Computed values

| compound | space group | method | hole mass (at 7° from [101]) [m_e] | hole mass (along b) [m_e] | hole mass (at 17° from [10−1]) [m_e] |
|---|---|---|---|---|---|
| Tl₂Cr₂TeSe₆ | C2/m, #12 | r²SCAN+rVV10 | 0.19 | 1.4 | 1.5 |